Calculated properties

Q: What does r2SCAN+rVV10 give for a vacancy of O at the 180° domain wall on (010) in polar orthorhombic (Pca21) Hf0.5Zr0.5O2 (with the tetragonal pattern reversed and the polar layers in register, which is locally Pbca, cations ordered in planes that alternate along c, charge 0, defect at (0.25, 0.25, 0.25) of the non-polar parent's cell, 4-fold O site, one defect per 53 Å² of wall, wall moving with oxygen crossing the cation plane) (remark: not checked against measurements)?
A: The E$_a$ for the wall step through the defect, easier direction is 0.788 eV, the E$_a$ for the wall step through the defect, harder direction is 0.790 eV, the overall migration barrier of the domain wall past the defect in the easier direction is 0.788 eV, the largest overall uphill energy for the domain wall to get past the defect, harder of the two directions is 0.790 eV and the pristine-wall migration barrier for the same area of wall is 0.743 eV.

Q: What does PBEsol on r2SCAN+rVV10 geometries give for H substituting for O at the 180° domain wall on (010) in ferroelectric orthorhombic (Pca2_1) Hf$_{0.5}$Zr$_{0.5}$O$_2$ (with the tetragonal pattern reversed and the polar layers in register, which is locally Pbca, cations ordered in planes that alternate along c, charge +1, defect at (0.25, 0.25, 0.25) of the non-polar parent's cell, 4-fold O site, one defect per 53 Å² of wall, wall moving with oxygen crossing the cation plane) (remark: not checked against measurements; uncorrected for its images' field, which can attract the wall)?
A: The E$_a$ for the wall step through the defect, easier direction is 0.882 eV, the E$_a$ for the wall step through the defect, harder direction is 0.894 eV, the overall migration barrier of the domain wall past the defect in the easier direction is 0.913 eV and the largest overall uphill energy for the domain wall to get past the defect, harder of the two directions is 0.915 eV.

Task: estimate the LDA on r2SCAN+rVV10 geometries result for wurtzite AlN with Hf replacing Al at the 180° domain wall on (11$\bar{2}$0) (the armchair inversion boundary, charge +1, one defect per 107 Å² of wall, wall moving held flat) (remark: not checked against measurements; uncorrected for its images' field, which can attract the wall).
Answer: E$_a$ for the wall step through the defect, easier direction 1.688 eV, E$_a$ for the wall step through the defect, harder direction 1.688 eV, overall migration barrier of the domain wall past the defect in the easier direction 1.996 eV and largest overall uphill energy for the domain wall to get past the defect, harder of the two directions 1.996 eV

Q: What does HSE06 on r2SCAN+rVV10 geometries give for an Sr_Hf + V_O complex at the (010)-plane 180° domain wall in Pca2₁ orthorhombic HfO$_2$ (with the tetragonal pattern reversed and the polar layers in register, which is locally Pbca, charge 0, defect at (0, 0, 0) and (0.25, -0.25, 0.25) of the non-polar parent's cell, 3-fold O site, one defect per 53 Å² of wall, wall moving with oxygen crossing the cation plane) (remark: not checked against measurements)?
A: The E$_a$ for the wall step through the defect, easier direction is 0.913 eV, the E$_a$ for the wall step through the defect, harder direction is 1.082 eV, the overall migration barrier of the domain wall past the defect in the easier direction is 1.044 eV, the largest overall uphill energy for the domain wall to get past the defect, harder of the two directions is 1.136 eV and the pristine-wall migration barrier for the same area of wall is 0.930 eV.

Q: What does HSE06 on r2SCAN+rVV10 geometries give for a vacancy of N at the 180° domain wall on (10-10) in wurtzite AlN (the zigzag inversion boundary IDB*, charge +1, one defect per 93 Å² of wall, wall moving held flat) (remark: not checked against measurements; uncorrected for its images' field, which can attract the wall)?
A: The E$_a$ for the wall step through the defect, easier direction is 2.657 eV, the E$_a$ for the wall step through the defect, harder direction is 2.909 eV, the overall migration barrier of the domain wall past the defect in the easier direction is 3.296 eV and the largest overall uphill energy for the domain wall to get past the defect, harder of the two directions is 3.305 eV.

Task: estimate the HSE06 on r2SCAN+rVV10 geometries result for wurtzite AlN with Mn replacing Al at the 180° domain wall on (10$\bar{1}$0) (the zigzag inversion boundary IDB*, charge -1, one defect per 93 Å² of wall, wall moving held flat) (remark: not checked against measurements; uncorrected for its images' field, which can attract the wall).
Answer: E$_a$ for the wall step through the defect, easier direction 3.037 eV, E$_a$ for the wall step through the defect, harder direction 3.267 eV, overall migration barrier of the domain wall past the defect in the easier direction 3.249 eV and largest overall uphill energy for the domain wall to get past the defect, harder of the two directions 3.267 eV

Q: What does r2SCAN on r2SCAN+rVV10 geometries give for V_O at the 180° domain wall parallel to (010) in the polar orthorhombic Pca2₁ phase of HfO$_2$ (with the tetragonal pattern kept and the polar layers in register, charge 0, defect at (0.25, 0.75, 0.25) of the non-polar parent's cell, 3-fold O site, one defect per 53 Å² of wall, wall moving with oxygen staying in its cation tetrahedron) (remark: not checked against measurements)?
A: The E$_a$ for the wall step through the defect, easier direction is 0.131 eV, the E$_a$ for the wall step through the defect, harder direction is 0.131 eV, the overall migration barrier of the domain wall past the defect in the easier direction is 0.352 eV, the largest overall uphill energy for the domain wall to get past the defect, harder of the two directions is 0.352 eV and the pristine-wall migration barrier for the same area of wall is 0.282 eV.

Q: What does LDA on r2SCAN+rVV10 geometries give for La substituting for Ba at the 180° domain wall on (100) in tetragonal BaTiO$_3$ (with a and b clamped to SrTiO3, charge +1, defect at (0, 0, 0) of the non-polar parent's cell, one defect per 65 Å² of wall, wall moving held flat) (remark: not checked against measurements; the defect partly reverses its neighbours; uncorrected for its images' field, which can attract the wall; may not be converged with the cell's length)?
A: The E$_a$ for the wall step through the defect, easier direction is 0.247 eV, the E$_a$ for the wall step through the defect, harder direction is 0.369 eV, the overall migration barrier of the domain wall past the defect in the easier direction is 0.369 eV and the largest overall uphill energy for the domain wall to get past the defect, harder of the two directions is 0.370 eV.

Task: estimate the r2SCAN+rVV10 result for a positively charged hydrogen interstitial bound to N at the 180° domain wall on the (10$\bar{1}$0) plane of wurtzite GaN (the zigzag inversion boundary IDB*, charge +1, one defect per 99 Å² of wall, wall moving held flat) (remark: not checked against measurements; uncorrected for its images' field, which can attract the wall).
Answer: E$_a$ for the wall step through the defect, easier direction 2.687 eV, E$_a$ for the wall step through the defect, harder direction 3.403 eV, overall migration barrier of the domain wall past the defect in the easier direction 4.088 eV and largest overall uphill energy for the domain wall to get past the defect, harder of the two directions 4.148 eV

Q: What does LDA on r2SCAN+rVV10 geometries give for polar orthorhombic Pca2₁ ZrO$_2$ with a proton bound to O at the 180° domain wall on (100) (with the tetragonal pattern kept and the polar layers in register, charge +1, defect at (0.25, 0.75, 0.25) of the non-polar parent's cell, 3-fold O site, one defect per 51 Å² of wall, wall moving with oxygen staying in its cation tetrahedron) (remark: not checked against measurements; the fixed cell favours places midway through a step; depends on the cell's width; a lower path may be missing; uncorrected for its images' field, which can attract the wall)?
A: The E$_a$ for the wall step through the defect, easier direction is 0.507 eV, the E$_a$ for the wall step through the defect, harder direction is 0.529 eV, the overall migration barrier of the domain wall past the defect in the easier direction is 0.585 eV and the largest overall uphill energy for the domain wall to get past the defect, harder of the two directions is 0.592 eV.

Task: estimate the r2SCAN on r2SCAN+rVV10 geometries result for Nb substituting for Hf at the 180° domain wall on (010) in ferroelectric orthorhombic (Pca2_1) HfO$_2$ (with the tetragonal pattern kept and the polar layers in register, charge +1, defect at (0, 0, 0) of the non-polar parent's cell, one defect per 53 Å² of wall, wall moving with oxygen staying in its cation tetrahedron) (remark: not checked against measurements; uncorrected for its images' field, which can attract the wall).
Answer: E$_a$ for the wall step through the defect, easier direction 0.341 eV, E$_a$ for the wall step through the defect, harder direction 0.393 eV, overall migration barrier of the domain wall past the defect in the easier direction 0.525 eV and largest overall uphill energy for the domain wall to get past the defect, harder of the two directions 0.525 eV

Q: What does r2SCAN on r2SCAN+rVV10 geometries give for wurtzite AlN with Sc replacing Al at the 180° domain wall on (21$\bar{3}$0) (an IDB* with a kink every 2½ cells, whose step moves those kinks, at +4% biaxial strain across the polar axis, charge 0, one defect per 83 Å² of wall) (remark: not checked against measurements)?
A: The E$_a$ for the wall step through the defect, easier direction is 0.523 eV, the E$_a$ for the wall step through the defect, harder direction is 0.529 eV, the overall migration barrier of the domain wall past the defect in the easier direction is 0.828 eV, the largest overall uphill energy for the domain wall to get past the defect, harder of the two directions is 0.875 eV and the pristine-wall migration barrier for the same area of wall is 0.678 eV.

Q: What does HSE06 on r2SCAN+rVV10 geometries give for wurtzite ZnO with Mg replacing Zn at the 180° domain wall on (11$\bar{2}$0) (the armchair inversion boundary, charge 0, one defect per 116 Å² of wall, wall moving held flat) (remark: not checked against measurements)?
A: The E$_a$ for the wall step through the defect, easier direction is 0.974 eV, the E$_a$ for the wall step through the defect, harder direction is 0.975 eV, the overall migration barrier of the domain wall past the defect in the easier direction is 0.978 eV, the largest overall uphill energy for the domain wall to get past the defect, harder of the two directions is 0.978 eV and the pristine-wall migration barrier for the same area of wall is 0.965 eV.

Q: What does HSE06 on r2SCAN+rVV10 geometries give for wurtzite AlN with Mg replacing Al at the 180° domain wall on (10$\bar{1}$0) (the zigzag inversion boundary IDB*, charge -1, one defect per 185 Å² of wall, wall moving held flat) (remark: not checked against measurements; uncorrected for its images' field, which can attract the wall)?
A: The E$_a$ for the wall step through the defect, easier direction is 5.597 eV, the E$_a$ for the wall step through the defect, harder direction is 5.799 eV, the overall migration barrier of the domain wall past the defect in the easier direction is 6.030 eV and the largest overall uphill energy for the domain wall to get past the defect, harder of the two directions is 6.030 eV.

Task: estimate the HSE06 on r2SCAN+rVV10 geometries result for an Y_Zr + V_O complex at the (010)-plane 180° domain wall in Pca2₁ orthorhombic ZrO$_2$ (with the tetragonal pattern reversed and the polar layers in register, which is locally Pbca, charge +1, defect at (0, 0, 0) and (0.25, -0.25, 0.25) of the non-polar parent's cell, 3-fold O site, one defect per 54 Å² of wall, wall moving with oxygen crossing the cation plane) (remark: not checked against measurements; the defect's form is only metastable; uncorrected for its images' field, which can attract the wall).
Answer: E$_a$ for the wall step through the defect, easier direction 0.980 eV, E$_a$ for the wall step through the defect, harder direction 1.048 eV, overall migration barrier of the domain wall past the defect in the easier direction 1.027 eV and largest overall uphill energy for the domain wall to get past the defect, harder of the two directions 1.048 eV

Q: What does LDA on r2SCAN+rVV10 geometries give for an La_Hf + V_O complex at the (010)-plane 180° domain wall in Pca2₁ orthorhombic HfO$_2$ (with the tetragonal pattern reversed and the polar layers in register, which is locally Pbca, charge +1, defect at (0, 0, 0) and (0.25, -0.25, -0.25) of the non-polar parent's cell, 3-fold O site, one defect per 53 Å² of wall, wall moving with oxygen crossing the cation plane) (remark: not checked against measurements; the defect partly reverses its neighbours; the defect changes its form as the wall passes; a layer can be half reversed, so the wall's places are only nominal; the defect's form is only metastable; a lower path may be missing; a lower form on the path isn't counted; a well on the path isn't counted; uncorrected for its images' field, which can attract the wall)?
A: The E$_a$ for the wall step through the defect, easier direction is 0.966 eV and the E$_a$ for the wall step through the defect, harder direction is 1.305 eV.

Q: What does PBEsol on r2SCAN+rVV10 geometries give for Ti substituting for Hf at the 180° domain wall on (100) in ferroelectric orthorhombic (Pca2_1) HfO$_2$ (with the tetragonal pattern reversed and the polar layers in register, charge 0, defect at (0, 0, 0) of the non-polar parent's cell, one defect per 51 Å² of wall, wall moving with oxygen crossing the cation plane) (remark: not checked against measurements)?
A: The E$_a$ for the wall step through the defect, easier direction is 0.039 eV, the E$_a$ for the wall step through the defect, harder direction is 0.143 eV, the overall migration barrier of the domain wall past the defect in the easier direction is 0.231 eV, the largest overall uphill energy for the domain wall to get past the defect, harder of the two directions is 0.250 eV and the pristine-wall migration barrier for the same area of wall is 0.103 eV.

Q: What does HSE06 on r2SCAN+rVV10 geometries give for an Y_Hf + V_O complex at the (010)-plane 180° domain wall in Pca2₁ orthorhombic HfO$_2$ (with the tetragonal pattern reversed and the polar layers in register, which is locally Pbca, charge +1, defect at (0, 0, 0) and (0.25, -0.25, 0.25) of the non-polar parent's cell, 3-fold O site, one defect per 53 Å² of wall, wall moving with oxygen staying in its cation tetrahedron) (remark: not checked against measurements; a lower path may be missing; uncorrected for its images' field, which can attract the wall)?
A: The E$_a$ for the wall step through the defect, easier direction is 0.461 eV, the E$_a$ for the wall step through the defect, harder direction is 0.510 eV, the overall migration barrier of the domain wall past the defect in the easier direction is 1.992 eV and the largest overall uphill energy for the domain wall to get past the defect, harder of the two directions is 2.227 eV.

Q: What does HSE06 on r2SCAN+rVV10 geometries give for a vacancy of Pb paired with a vacancy of O at the 180° domain wall on (100) in tetragonal PbTiO3 (with a and b clamped to SrTiO3, charge 0, defect at (0, 0, 0) and (-0.5, -0.5, 0) of the non-polar parent's cell, one defect per 65 Å² of wall, wall moving held flat) (remark: not checked against measurements; the defect partly reverses its neighbours; may not be converged with the cell's length)?
A: The E$_a$ for the wall step through the defect, easier direction is 0.130 eV, the E$_a$ for the wall step through the defect, harder direction is 0.247 eV, the overall migration barrier of the domain wall past the defect in the easier direction is 0.899 eV and the largest overall uphill energy for the domain wall to get past the defect, harder of the two directions is 0.901 eV.

Q: What does r2SCAN on r2SCAN+rVV10 geometries give for Zr substituting for Hf at the 180° domain wall on (010) in ferroelectric orthorhombic (Pca2_1) HfO$_2$ (with the tetragonal pattern reversed and the polar layers in register, which is locally Pbca, at -2% biaxial strain across the polar axis, charge 0, defect at (0, 0, 0) of the non-polar parent's cell, one defect per 52 Å² of wall, wall moving with oxygen crossing the cation plane) (remark: not checked against measurements)?
A: The E$_a$ for the wall step through the defect, easier direction is 0.760 eV, the E$_a$ for the wall step through the defect, harder direction is 0.769 eV, the overall migration barrier of the domain wall past the defect in the easier direction is 0.767 eV, the largest overall uphill energy for the domain wall to get past the defect, harder of the two directions is 0.769 eV and the pristine-wall migration barrier for the same area of wall is 0.758 eV.

Q: What does HSE06 on r2SCAN+rVV10 geometries give for the Zr-on-Nb substitutional defect at the 180° ferroelectric domain wall parallel to (11$\bar{2}$0) in R3c LiNbO$_3$ (the Y wall, charge -1, defect at (0.5, 0.5, 0.5) of the non-polar parent's rhombohedral cell, one defect per 82 Å² of wall) (remark: not checked against measurements; uncorrected for its images' field, which can attract the wall)?
A: The E$_a$ for the wall step through the defect, easier direction is 0.102 eV, the E$_a$ for the wall step through the defect, harder direction is 0.103 eV, the overall migration barrier of the domain wall past the defect in the easier direction is 0.328 eV and the largest overall uphill energy for the domain wall to get past the defect, harder of the two directions is 0.330 eV.

Task: estimate the LDA on r2SCAN+rVV10 geometries result for C in place of O at the 180° domain wall on (010) in polar orthorhombic (Pca21) Hf0.5Zr0.5O2 (with the tetragonal pattern reversed and the polar layers in register, which is locally Pbca, cations ordered in planes that alternate along c, charge -2, defect at (0.25, 0.75, 0.25) of the non-polar parent's cell, 3-fold O site, one defect per 53 Å² of wall, wall moving with oxygen crossing the cation plane) (remark: not checked against measurements; uncorrected for its images' field, which can attract the wall).
Answer: E$_a$ for the wall step through the defect, easier direction 0.687 eV, E$_a$ for the wall step through the defect, harder direction 0.712 eV, overall migration barrier of the domain wall past the defect in the easier direction 0.859 eV and largest overall uphill energy for the domain wall to get past the defect, harder of the two directions 0.865 eV

Task: estimate the LDA on r2SCAN+rVV10 geometries result for Mn in place of Hf at the 180° domain wall on (010) in polar orthorhombic (Pca21) Hf0.5Zr0.5O2 (with the tetragonal pattern reversed and the polar layers in register, which is locally Pbca, cations ordered in planes that alternate along c, charge 0, defect at (0, 0, 0) of the non-polar parent's cell, one defect per 53 Å² of wall, wall moving with oxygen crossing the cation plane) (remark: not checked against measurements).
Answer: E$_a$ for the wall step through the defect, easier direction 0.655 eV, E$_a$ for the wall step through the defect, harder direction 0.861 eV, overall migration barrier of the domain wall past the defect in the easier direction 0.966 eV, largest overall uphill energy for the domain wall to get past the defect, harder of the two directions 0.968 eV and pristine-wall migration barrier for the same area of wall 0.766 eV

Task: estimate the LDA on r2SCAN+rVV10 geometries result for Sc in place of Al paired with O in place of N at the 180° domain wall on (10-10) in wurtzite AlN (the zigzag inversion boundary IDB*, charge +1, defect at (0.333, 0.667, 0) and (0.333, 0.667, -0.5) of the non-polar parent's cell, one defect per 93 Å² of wall, wall moving held flat) (remark: not checked against measurements; uncorrected for its images' field, which can attract the wall).
Answer: E$_a$ for the wall step through the defect, easier direction 3.064 eV, E$_a$ for the wall step through the defect, harder direction 3.233 eV, overall migration barrier of the domain wall past the defect in the easier direction 3.233 eV and largest overall uphill energy for the domain wall to get past the defect, harder of the two directions 3.296 eV